DFT results

crystal & space group & case & functional & result & experimental value \\
\hline
tetragonal Ta$_{2}$VBi & P4/nmm & - & r²SCAN+rVV10 & theoretical density 12.83 g/cm3; energy above the convex hull of competing phases 146 meV atom⁻¹; E$_{coh}$ 5.95 eV atom⁻¹; electronic density of states at the Fermi level N(E$_{F}$) 0.81 per eV per atom & - \\
triclinic SrSc$_{2}$SiO$_{6}$ & P$\bar{1}$ & - & DFT-r2SCAN & theoretical density 3.78 g/cm3; energy above the convex hull of competing phases 74 meV atom⁻¹ & - \\
CoRhIr2 & P4/mmm & - & DFT-r2SCAN & theoretical density 17.08 g/cm3; E$_{coh}$ 6.05 eV atom⁻¹; electronic density of states at the Fermi level N(E$_{F}$) 0.904 per eV per atom & - \\
monoclinic TeSe$_{2}$ & C2 & - & r²SCAN+rVV10 & theoretical density 5.48 g/cm3; energy above the convex hull of competing phases -5 meV atom⁻¹; E$_{coh}$ 2.65 eV atom⁻¹ & - \\
akimotoite (magnesium metasilicate) & R$\bar{3}$ & - & DFT-PBEsol & theoretical density 3.77 g/cm3; energy above the convex hull of competing phases 58 meV atom⁻¹ & density = 3.81 g/cm³ (ilmenite, from X-ray cell) \\
FeRhO2(SO4) & P-1 & - & r²SCAN+U+rVV10 & theoretical density 4.86 g/cm3; energy above the convex hull of competing phases 64 meV atom⁻¹ & - \\
tetragonal Ni$_{2}$B (dinickel boride) & I4/mcm & - & DFT-r2SCAN & theoretical density 8.32 g/cm3; E$_{coh}$ 5.45 eV atom⁻¹; electronic density of states at the Fermi level N(E$_{F}$) 0.573 per eV per atom & density = 7.9 g/cm³ (298 K) \\
tetragonal InZr$_{2}$SiN$_{5}$ & P4/ncc & - & DFT-r2SCAN & theoretical density 6.23 g/cm3; energy above the convex hull of competing phases 175 meV atom⁻¹; E$_{coh}$ 5.83 eV atom⁻¹ & - \\
orthorhombic Sc$_{6}$Si & Cmcm & - & DFT-r2SCAN & theoretical density 3.01 g/cm3; energy above the convex hull of competing phases 94 meV atom⁻¹; E$_{coh}$ 4.33 eV atom⁻¹; electronic density of states at the Fermi level N(E$_{F}$) 0.99 per eV per atom & - \\
monoclinic Cu$_{2}$TaAl & Cm & spin-unpolarized & DFT-r2SCAN & theoretical density 10.18 g/cm3; E$_{coh}$ 5.05 eV atom⁻¹; electronic density of states at the Fermi level N(E$_{F}$) 0.408 per eV per atom & - \\
trigonal Si$_{3}$BN$_{5}$ & P$\bar{3}$ & - & DFT-r2SCAN & theoretical density 2.99 g/cm3; E$_{coh}$ 6.14 eV atom⁻¹ & - \\
monoclinic Ba$_{2}$CuO$_{2}$(BO$_{3}$) & C2/m & - & DFT-r2SCAN & theoretical density 4.82 g/cm3; energy above the convex hull of competing phases 40 meV atom⁻¹; E$_{coh}$ 5.52 eV atom⁻¹ & - \\
triclinic In$_{3}$WO$_{6}$ & P$\bar{1}$ & - & r²SCAN+U & theoretical density 8.20 g/cm3; energy above the convex hull of competing phases 107 meV atom⁻¹ & - \\
MnZn3 & P63/mmc & - & DFT-r2SCAN & theoretical density 7.46 g/cm3; energy above the convex hull of competing phases -17 meV atom⁻¹; E$_{coh}$ 2.01 eV atom⁻¹; electronic density of states at the Fermi level N(E$_{F}$) 0.39 per eV per atom & - \\
orthorhombic KAgF$_{3}$ (potassium trifluoroargentate(II)) & Pnma & - & DFT-r2SCAN & theoretical density 4.21 g/cm3; energy above the convex hull of competing phases -31 meV atom⁻¹ & - \\
CuSc2TaN4 & Pbcn & - & DFT-r2SCAN & theoretical density 6.77 g/cm3; energy above the convex hull of competing phases 40 meV atom⁻¹; E$_{coh}$ 6.36 eV atom⁻¹ & - \\
FeMoO3 & R-3 & - & r²SCAN+U & theoretical density 5.65 g/cm3; energy above the convex hull of competing phases 44 meV atom⁻¹ & - \\
orthorhombic Ca$_{2}$Pd$_{2}$O$_{5}$ & Pmc2$_{1}$ & spin-unpolarized & DFT-r2SCAN & theoretical density 5.50 g/cm3; E$_{coh}$ 4.71 eV atom⁻¹ & - \\
Si3O4 & P-1 & - & DFT-r2SCAN & theoretical density 2.16 g/cm3; energy above the convex hull of competing phases 88 meV atom⁻¹; E$_{coh}$ 6.13 eV atom⁻¹ & - \\
monoclinic CrZn$_{3}$P$_{4}$ & Pc & - & r²SCAN+rVV10 & theoretical density 4.58 g/cm3; energy above the convex hull of competing phases 143 meV atom⁻¹; E$_{coh}$ 3.08 eV atom⁻¹ & - \\
orthorhombic SrCrCoPdP$_{3}$ & Pbcm & - & DFT-r2SCAN & theoretical density 5.54 g/cm3; energy above the convex hull of competing phases 115 meV atom⁻¹; E$_{coh}$ 4.15 eV atom⁻¹; electronic density of states at the Fermi level N(E$_{F}$) 0.35 per eV per atom & - \\
tetragonal CaTa$_{2}$Ni$_{4}$ & P4/mmm & - & DFT-r2SCAN & theoretical density 8.97 g/cm3; energy above the convex hull of competing phases 37 meV atom⁻¹; E$_{coh}$ 5.47 eV atom⁻¹; electronic density of states at the Fermi level N(E$_{F}$) 0.49 per eV per atom & - \\
orthorhombic BaHgSnTe$_{4}$ & I222 & - & r²SCAN+rVV10 & theoretical density 6.16 g/cm3; energy above the convex hull of competing phases 22 meV atom⁻¹; E$_{coh}$ 3.06 eV atom⁻¹ & - \\
Sc4TiMn2Ni & R-3m & - & DFT-r2SCAN & theoretical density 4.42 g/cm3; energy above the convex hull of competing phases 19 meV atom⁻¹; E$_{coh}$ 4.15 eV atom⁻¹; electronic density of states at the Fermi level N(E$_{F}$) 0.88 per eV per atom & - \\